compound & symmetry & case & theory & remark & surface energy [J/m2] \\
\hline
Mg2Pt & No. 140 & (101) slab, 10.5 Å film & HSE & doubtful: it includes the strain energy of another functional's geometry & 1.20 \\
ordered Cs0.4Li0.6Br & No. 12 & (010) slab, 8.7 Å film & r²SCAN & - & 0.16 \\
V2Fe3Si & No. 194 & (10-10) slab, 8.0 Å film & r²SCAN & doubtful & 2.58 \\
Ti2GaC & No. 160 & (11-20) slab, 4.6 Å film & GGA-PBEsol & - & 2.56 \\
SrZnSb2 & No. 139 & (100) slab, 6.5 Å film & HISS & doubtful: it includes the strain energy of another functional's geometry & 0.68 \\
VPt & No. 123 & (110) slab, 9.4 Å film & r2SCAN+SOC & - & 2.85 \\
CoTi2S4 & No. 12 & (001) slab, 10.2 Å film & HISS & doubtful: it includes the strain energy of another functional's geometry & 1.68 \\
La3ScO6 & No. 38 & (010) slab, 4.7 Å film & HSE & doubtful: the cell's symmetry or starting geometry may have kept it from a lower structure & 2.01 \\
GaAl4N2As3 & R3m & (11-20) surface, 3.7 Å film & r²SCAN & doubtful: the cells may differ in a second way, such as a distortion that only some of them made, so their differences needn't come from the stated change & 0.17 \\
MgCd2STe2 & No. 156 & (11-20) slab, 8.8 Å film & HSEsol & doubtful: it includes the strain energy of another functional's geometry & 0.29 \\
Sc2SbTe & No. 123 & (110) slab, 14.5 Å film & PET-OMAD-S (machine-learned potential) & - & 0.53 \\
Ca2PbSnO6 & No. 14 & (010) slab, 11.6 Å film & SCAN+rVV10 & doubtful: it includes the strain energy of another functional's geometry & 1.44 \\
MgS2 & No. 205 & (001) slab, 12.1 Å film & TM & doubtful: it includes the strain energy of another functional's geometry & 0.58 \\
La5Cu4Zn & No. 123 & (101) slab, 10.6 Å film & HSE & doubtful: it includes the strain energy of another functional's geometry & 1.05 \\
W7Ag & No. 65 & (100) slab, 6.3 Å film & PET-MAD-S 1.6 (machine-learned potential) & - & 3.53 \\
AuAg2Sn & No. 119 & (100) slab, 4.3 Å film & HSE & doubtful: it includes the strain energy of another functional's geometry & 0.67 \\
TaRh2Al & P4/mmm & (110) surface, 8.1 Å film & r²SCAN & - & 2.57 \\
TiRh2Sn & I4/mmm & (100) surface, 8.2 Å film & r2SCAN+SOC & doubtful: it includes the strain energy of another functional's geometry & 1.98 \\
W4Rh5Zn & No. 123 & (101) slab, 10.9 Å film & HSE & doubtful: it includes the strain energy of another functional's geometry & 3.05 \\
TiWB2 & Amm2 & (110) surface, 4.4 Å film & GGA-PBEsol & - & 3.55 \\
Ti4PdS8 & I-4m2 & (110) surface, 9.9 Å film & MACE-MPA-0 (machine-learned potential) & - & 0.27 \\
GaAlBi2 & R3m & (11-20) surface, 6.7 Å film & N12 & doubtful: it includes the strain energy of another functional's geometry & 0.35 \\
plattnerite (PbO2) & - & (100) slab, 5.0 Å film & r²SCAN & - & 0.96 \\
AgZn4 & No. 87 & (110) slab, 13.0 Å film & SevenNet-0 (machine-learned potential) & - & 0.79 \\
V3CrAl2C2 & No. 156 & (11-20) slab, 7.2 Å film & r²SCAN & doubtful: it includes the strain energy of another functional's geometry & 2.98 \\
TiTa5 & No. 11 & (010) slab, 9.2 Å film & GGA-PBEsol & - & 2.46 \\
PtNi2Cu3 & No. 166 & (0001) slab, 6.3 Å film & r²SCAN & - & 1.50 \\
MgHfAs2 & No. 166 & (11-20) slab, 5.7 Å film & r2SCAN+D3(BJ) & - & 1.60 \\
Au5Ag6Ga & No. 71 & (001) slab, 6.0 Å film & HISS & doubtful: it includes the strain energy of another functional's geometry & 0.97 \\
ZrSbSe & No. 71 & (100) slab, 9.4 Å film & PET-OMAD-S (machine-learned potential) & - & 1.08 \\
Hf2CN4 & No. 164 & (11-20) slab, 5.3 Å film & r²SCAN & - & 1.51 \\
B11 TiAu & P4/nmm & (100) surface, 9.9 Å film & HSE & doubtful: it includes the strain energy of another functional's geometry & 2.01 \\